First-principles data

- TiSnO4 [I-4m2, tetragonal]: GW (G0W0@HSE06) computed band gap 4.59 eV
- 2H-WTe2 [P63/mmc]: rMGGAC computed band gap 1.04 eV; vs experiment: WTe2 (1T', 6-layer polytype): band gap 0.06 eV (quantum spin Hall monolayer on bilayer graphene/6H-SiC, scanning tunneling spectroscopy)
- TaNbAs2O10 [Amm2, orthorhombic], in the TaNbV2O10 lattice: N12 mean electronic relative permittivity 3.753, long-wavelength refractive index (mean over directions) 1.937
- Mn2FeGa [F-43m, cubic], -3% biaxial strain in (001), no Poisson relaxation: PET-OMat-S (machine-learned potential) lowest optical phonon at the zone centre (negative if imaginary) 202.9 cm⁻¹
- ZrGeO4 [Cmmm, orthorhombic]: DD-r²SCANH computed band gap 3.85 eV
- RbCuSe [P-6m2, hexagonal]: r²SCAN volume 26.1 Å³/atom
- ordered Ge0.5Si1.5C3 [Cm, monoclinic], pressurized to 5 GPa: PET-OMAD-S (machine-learned potential) lowest optical phonon at the zone centre (negative if imaginary) 130.3 cm⁻¹
- CoGa2 [P4/mmm, tetragonal]: LDA volume 14.2 Å³/atom
- TiRhSn [P6_3/mmc, hexagonal], in the TiRhGe lattice: OFR2 computed band gap 0.00 eV
- WRuNi2 [P4/mmm, tetragonal]: r²SCAN volume 12.5 Å³/atom
- Ti6Co4CuAg [I4/mmm, tetragonal]: optPBE-vdW computed band gap 0.00 eV
- defect chalcopyrite CdGa2S4: PBEsol elastic constant C33 58.53 GPa, elastic constant C44 34.16 GPa, Poisson's ratio (Hill average) 0.266, longitudinal speed of sound in a polycrystal 4.195 km/s, transverse speed of sound in a polycrystal 2.367 km/s, elastic Debye temperature 279.2 K; vs experiment: CdGa2S4 (phase not stated): Debye temperature 394 K (100 K, calorimetric, effective value from heat capacity at the stated temperature)
- Mn3RuSn8 [P422, tetragonal]: PBEsol formation energy -0.09 eV/atom
- TiNb2CN2 [I4/mmm, tetragonal]: PET-MAD-S 1.6 (machine-learned potential) bulk modulus 244 GPa
- Sn3SSe2 [C2/c, monoclinic]: r²SCAN (remark: without LO-TO splitting) highest zone-center phonon frequency 172 cm-1
- Rh2ZnSi [P4/mmm]: HSE06 elastic constant C13 169.8 GPa, elastic constant C33 210.6 GPa, elastic constant C44 87.84 GPa, Poisson's ratio (Hill average) 0.330, longitudinal speed of sound in a polycrystal 5.652 km/s, transverse speed of sound in a polycrystal 2.845 km/s